Task: estimate the r2SCAN+rVV10 result for the reaction Si-O + HCl → Si-Cl + H-O of one molecule with one Si-O bond in amorphous phosphosilicate with a 1:8 phosphorus-to-silicon atom ratio (represented by Si32P4O74) (at one 1.63 Å bond picked for a low transition state, with the attacked Si bonded to 4 O, and the leaving O to 2 Si at an angle of 137° to the bond, with the molecule beside it, before it reacts) (remark: the glass is a bond-switching model).
Answer: net atomic charge on the attacked Si (Bader) 3.27 e, leaving O Bader charge -1.63 e, AIM charge on the chlorine atom from the reactant molecule -0.37 e and Bader charge of the transferred hydrogen 0.36 e

Q: What does r2SCAN+rVV10 give for an unsupported 8-cation-layer Hf0.5Zr0.5O2 (011) slab cleaved from the centrosymmetric orthorhombic Pbcn phase (indexed on a 4.9 × 5.7 × 5.2 Å cell, Hf and Zr in alternate planes, bare) (remark: not checked against measurements)?
A: The specific surface energy (mean of both faces) is 1.9 J/m², the energy with respect to the bulk monoclinic (P21/c) phase is 711.1 meV per cation, the energy of the uncleaved crystal above the bulk monoclinic phase (space group P21/c) is 131.9 meV per cation and the magnitude of the vacuum-level step across the film is 0.28 eV.

Q: What does transition-state theory on r2SCAN+rVV10 give for the reaction Ru(C5H5)* + H2 → RuH(C5H5)* + H* (with that H on an atom that held the fragment) on methylated amorphous SiO2 (a model of SiOCH), with 2.8 Si-CH3 and 1.4 OH per nm², carrying the product of O-H* + RuCp2 → O-Ru(C5H5)* + CpH (1.45 nm² cell, gas at 10 Pa) (remark: not checked against measurements; one patch of a glass that a learned potential made; the product can fall back, so it assumes a further step that takes 1 s; the slab may have a lower form)?
A: The log10(r_net / s⁻¹) per site at 150 °C, competing reactions neglected is -16.1, the log10(r_net / s⁻¹) per site at 250 °C, competing reactions neglected is -14.9, the log10(r_net / s⁻¹) per site at 350 °C, competing reactions neglected is -14.2 and the log10(r_net / s⁻¹) per site at 450 °C, competing reactions neglected is -13.6.

Task: estimate the transition-state theory with Eckart tunneling on CCSD(T)//ωB97X-D3(BJ) result for the gas-phase reaction MoOF4 + cyclo[OSiH2OSiH2] → MoO(OSiH2OSiH2F)F3 (second reactant: a molecular model of a siloxane ring of two Si; surface modeled: silica) (remark: not checked against measurements; overstated, as the saddle lies below the reactants; its basis overbinds saddles with such heavy atoms, so the barrier is probably too low).
Answer: log10 k_HPL at 100 °C (k in cm³/molecule/s) -9.7, log10 k_HPL at 200 °C (k in cm³/molecule/s) -10.4, log10 k_HPL at 300 °C (k in cm³/molecule/s) -11.0 and log10 k_HPL at 400 °C (k in cm³/molecule/s) -11.5

Task: estimate the dielectric-dependent range-separated hybrid r2SCAN result for substitutional Re on the W site of freestanding single-layer Janus WSSe (2H phase).
Answer: most stable charge state for EF at midgap 1 e, maximum stable defect charge q_max 1 e and lowest thermodynamically stable charge state -1 e

Q: What does DFT-r2SCAN give for ZrAu3 (Pmmn, #59) (with the a axis shorter than b) (remark: not checked against measurements)?
A: The Zr s contribution to the projected density of states at the Fermi level is 3 %, the Zr p contribution to the projected density of states at the Fermi level is 2 %, the Zr d-orbital share of the PDOS at EF is 59 %, the Au s contribution to the projected density of states at the Fermi level is 6 %, the Au p contribution to the projected density of states at the Fermi level is 15 % and the Au d-orbital share of the PDOS at EF is 15 %.

Task: estimate the r2SCAN+rVV10 result for Hf(OEt)4 adsorbed on bare Cu(111) (coverage 0.67 per nm², intact).
Answer: surface distortion energy 0.13 eV, deformation energy of the adsorbate 1.38 eV, interaction energy of adsorbate and substrate frozen in their adsorbed geometries -3.34 eV and change in nonlocal dispersion energy on adsorption -1.07 eV

Task: estimate the a mean-field microkinetic model on RPBE//rev-vdW-DF2 (worse than guessing on published processes) result for thermal ALD of MoSi2 on Si-terminated tetragonal MoSi2(112) from Mo(C6H6)2, then SiH3Cl (doses: 10 Pa for 2 s then 100 Pa for 10 s, with 5 s purges) (remark: this model missed its lab check; the model has no sink for the precursor's carbon, so any that stays limits growth; some by-products' volatility is assumed; saturation is unsure, as dense layers rebuild the surface; no growth of MoSi2; that may be false, as this functional puts deposition too far uphill).
Answer: net Mo gain per ALD cycle at a substrate temperature of 400 °C 0.00 atoms/nm² and net Si gain per ALD cycle at a substrate temperature of 400 °C 0.00 atoms/nm²